Crystal  Space group  System  Functional  Result
BiIn3Te6  P-1  -  r2SCAN+rVV10  computed band-gap energy 0.9 eV
BaSc2Sn3  C2/m, #12  -  PET-OMat, harmonic, on a structure that the potential relaxed and DFT didn't  frequency of the softest zone-centre optic mode with a machine-learning interatomic potential (negative when imaginary) 18 1/cm; highest Γ-point phonon frequency without LO-TO splitting (machine-learning potential) 255 1/cm; lowest phonon frequency at cell-doubling wavevectors from a machine-learning potential (negative if imaginary) 10 1/cm; MLIP minimum phonon frequency ω_min (negative if imaginary, otherwise 0) 0 1/cm; MLIP maximum phonon frequency 255 1/cm; MLIP-predicted mean phonon wavenumber 117 1/cm
Zr3PbC2  P63/mmc  no spin  r2SCAN  K_0 144 GPa
MnScMoO4  Imma  -  r2SCAN+U  computed band-gap energy 3.1 eV
Ag2SiO5  P-1  -  r2SCAN  computed band-gap energy 0.0 eV
HfMo2O6  Pbcn, #60  -  r2SCAN  computed band-gap energy 0.0 eV
Pb2CrO5  C2/m, #12  -  r2SCAN+rVV10  K_0 46 GPa
Cr2CAs  P6_3/mmc, #194  -  r2SCAN  computed band-gap energy 0.0 eV
Bi2NiHfO6  P2_1/c, #14  -  HSE06+D3  largest atomic magnetic moment 1.69 μ_B; saturation magnetic polarisation J_s 0.00 T; energy change from FM to the most stable non-FM ordering -43 meV per magnetic atom
Ni2Pt3  Immm  -  r2SCAN  mean atomic volume 14 Å3/atom
SrCd2O3  C2/m  -  HSE06  computed direct band gap 2.40 eV
NbSn  P6_3/mmc, #194  -  r2SCAN  mean atomic volume 23 Å3/atom